DFT results

1. MnP-type NiSi (No. 62), diffusion of Ni-site Mo via Ni vacancies, path: the lowest for long-range travel along one line: RPBE (remark: not checked against measurements) migration barrier 2.22 eV
2. the Ca adatom on Ca/Si-terminated R-3m CaSi2(10-11), ideal cut, lowest-energy termination: GGA-PBEsol (remark: the same calculation in r2SCAN missed its lab check on pure metals' adatoms; uses lower magnetic states in which it wasn't relaxed; this ideal face wouldn't be stable in equilibrium) migration barrier (along [010]) 1.08 eV, activation energy of diffusion, formation plus migration (along [010], stoichiometric crystal at 300 °C) 1.77 eV
3. YSi (No. 63), Si_i: GGA-PBEsol (remark: the same calculation in r2SCAN missed its lab check on diffusion in compounds; a lower path may exist) migration barrier (along a) 1.32 eV, activation energy of diffusion, formation plus migration (along a, stoichiometric crystal at 300 °C) 4.18 eV, migration barrier (along b) 1.32 eV, activation energy of diffusion, formation plus migration (along b, stoichiometric crystal at 300 °C) 4.18 eV, migration barrier (along c) 0.89 eV, activation energy of diffusion, formation plus migration (along c, stoichiometric crystal at 300 °C) 3.75 eV
4. W2C (No. 162), vacancy-assisted Ti migration, substitutional on the W site, paired with V_W: optB86b-vdW on r²SCAN geometries (remark: not checked against measurements; activation energies built on it missed their lab check) migration barrier (along [001]) 2.96 eV, upper bound on the migration barrier (in all three dimensions) 3.13 eV, top of the highest hop in which the guest moves (above the lowest guest-vacancy pair) 2.10 eV
5. the Sc adatom on Sc-terminated CsCl-type ScAl(111), ideal cut, lowest-energy termination: RPBE (remark: the same calculation in r2SCAN missed its lab check on pure metals' adatoms; this ideal face wouldn't be stable in equilibrium) migration barrier 0.83 eV, activation energy of diffusion, formation plus migration (stoichiometric crystal at 300 °C) 1.61 eV
6. NbN (No. 187), vacancy-assisted Mo migration, substitutional on the Nb site, paired with V_Nb: optB86b-vdW on r²SCAN geometries (remark: not checked against measurements; activation energies built on it missed their lab check) migration barrier (along [001]) 3.23 eV, upper bound on the migration barrier (in all three dimensions) 3.49 eV, top of the highest hop in which the guest moves (above the lowest guest-vacancy pair) 1.68 eV
7. diffusion of the Al self-interstitial along the coincidence interface of Al-terminated θ-CuAl2(001) with two sheets of graphene, surface cell ratio 3:20, relative rotation 15°, residual graphene strain 3.5% / -0.4%: rev-vdW-DF2 (remark: the same calculation in r2SCAN missed its lab check; an idealized interface) migration barrier (along [010]) 0.30 eV, migration barrier (along [-100]) 0.30 eV
8. cubic diamond (C), S interstitial migration, path: the lowest for long-range travel, charge 0: GGA-PBEsol migration barrier 3.65 eV
9. IrO2 (P42/mnm), W migration by the vacancy mechanism, on Ir's site, paired with a vacancy of Ir: optB86b-vdW on r²SCAN geometries (remark: not checked against measurements; a lower path may be missing; activation energies built on it missed their lab check) migration barrier (along [001]) 5.40 eV, top of the highest hop in which the guest moves (above the lowest guest-vacancy pair) 4.06 eV
10. face-centered cubic Rh, V_Rh migration, path: a nearest-neighbour hop: r²SCAN migration barrier 1.87 eV
11. the Mo vacancy on bcc Mo(321), in a larger cell of 144 sites, ideal cut: RPBE (remark: the same calculation in r2SCAN missed its lab check on pure metals' adatoms) migration barrier (along [-111]) 1.02 eV
12. diffusion of the Co self-interstitial in bulk CoAl: GGA-PBEsol (remark: the same calculation in r2SCAN missed its lab check; not relaxed in its magnetic state) migration barrier 0.44 eV
13. 4H-SiC (No. 186), Na interstitial migration, path: the lowest for long-range travel within one plane, charge +1: HSE06 (remark: not checked against measurements) migration barrier 2.89 eV, migration volume (positive if pressure raises the barrier) 3.4 Å³, slope of the migration barrier with tensile biaxial strain in the (001) plane 110 meV/%, slope of the migration barrier with tensile strain under uniaxial stress along [100] (minimum over orientations) 31 meV/%, slope of the migration barrier with tensile strain under uniaxial stress along [100] (maximum over orientations) 55 meV/%
14. TaN (No. 187), Si interstitial migration: r²SCAN (remark: not checked against measurements) migration barrier (within the (001) plane) 2.90 eV, upper bound on the migration barrier (in all three dimensions) 4.48 eV, solution energy at the highest saddle (against bulk Si) 11.84 eV, energy of the true interstitial above the lowest form, where it takes a host atom's site 1.50 eV, migration barrier as a true interstitial, never resting on a host atom's site 1.40 eV
15. ZrB2 (No. 191), vacancy-assisted W migration, substitutional on the Zr site, paired with V_Zr: optB86b-vdW on r²SCAN geometries (remark: not checked against measurements; activation energies built on it missed their lab check) migration barrier (within the (001) plane) 6.73 eV, upper bound on the migration barrier (in all three dimensions) 8.42 eV, top of the highest hop in which the guest moves (above the lowest guest-vacancy pair) 6.73 eV
16. AlCu3 (No. 59), complex of one Cu atom on an Al site and one Al vacancy, a < b setting: GGA-PBEsol (remark: the same calculation in r2SCAN missed its lab check on diffusion in compounds; its lowest form is Cu vacancy plus 2 × Cu on Al's site) migration barrier (along a) 1.01 eV, activation energy of diffusion, formation plus migration (along a, stoichiometric crystal at 300 °C) 2.75 eV, migration barrier counted from the lowest metastable state on its path (along a) 0.86 eV, saddle-point energy relative to the unreconstructed defect (along a) 0.75 eV, migration barrier (along b) 1.01 eV, activation energy of diffusion, formation plus migration (along b, stoichiometric crystal at 300 °C) 2.75 eV
17. VN (No. 187), Cu interstitial migration: HSE06 on r²SCAN geometries (remark: not checked against measurements; a hybrid on so coarse a k-mesh is unreliable in a metal) migration barrier (in all three dimensions) 2.71 eV
18. Al vacancy on Al/Cu-terminated θ-CuAl2(101), terminating atoms displaced, lowest energy found at the periodicity of the truncated bulk: r²SCAN (remark: this method missed its lab check on pure metals' adatoms; its lowest form is Al vacancy plus Al on Cu's site plus Cu on Al's site; this form of the face wouldn't be stable in equilibrium; the path runs obliquely to this direction) migration barrier (along [-1-11]) 0.71 eV, migration barrier counted from the lowest metastable state on its path (along [-1-11]) 0.48 eV, migration barrier (across [-1-11]) 0.71 eV, migration barrier counted from the lowest metastable state on its path (across [-1-11]) 0.48 eV
19. Ru (P63/mmc), Na migration by the vacancy mechanism, on Ru's site, paired with a vacancy of Ru: RPBE on r²SCAN geometries (remark: not checked against measurements) migration barrier (in all three dimensions) 2.05 eV, top of the highest hop in which the guest moves (above the lowest guest-vacancy pair) 0.38 eV, solute-vacancy binding energy (positive if they attract) 0.50 eV
20. NbSi2 (P6222), Nb-Si divacancy: r²SCAN (remark: this method missed its lab check on diffusion in compounds; a lower path may exist) migration barrier (in the basal plane) 2.53 eV, activation energy of diffusion, formation plus migration (in the basal plane, stoichiometric crystal at 300 °C) 7.13 eV, migration barrier (along c) 2.53 eV, activation energy of diffusion, formation plus migration (along c, stoichiometric crystal at 300 °C) 7.13 eV
21. rutile SnO2 (P42/mnm), Cu migration by the interstitial mechanism, path: the lowest for long-range travel along one line, charge +2: HSE06 (remark: not checked against measurements) migration barrier 0.29 eV, migration volume (positive if pressure raises the barrier) 0.9 Å³
22. MoP (P-6m2), Al migration by the vacancy mechanism, on P's site, paired with a vacancy of P: PBEsol on r²SCAN geometries (remark: not checked against measurements; activation energies built on it missed their lab check) migration barrier (within the (001) plane) 1.91 eV, upper bound on the migration barrier (in all three dimensions) 4.91 eV, top of the highest hop in which the guest moves (above the lowest guest-vacancy pair) 1.30 eV
23. Al3Ti (No. 139), vacancy-assisted Ga migration, substitutional on the Al site, paired with V_Al: RPBE on r²SCAN geometries (remark: not checked against measurements; an upper bound; activation energies built on it missed their lab check) migration barrier (within the (001) plane) 0.86 eV, upper bound on the migration barrier (in all three dimensions) 1.14 eV, top of the highest hop in which the guest moves (above the lowest guest-vacancy pair) 0.69 eV
24. HfN (Fm-3m), Pt migration by the vacancy mechanism, on N's site, paired with a vacancy of N: RPBE on r²SCAN geometries (remark: not checked against measurements; activation energies built on it missed their lab check) migration barrier (in all three dimensions) 3.11 eV, top of the highest hop in which the guest moves (above the lowest guest-vacancy pair) 3.11 eV